Simulation summary

We ran PBE on an isolated sheet of indium(III) telluride (+1.5% in-plane biaxial strain) and found that its work function φ is 5.47 eV.
We ran rev-vdW-DF2 on a sheet of NbWTe4 and found that its work function φ is 5.15 eV.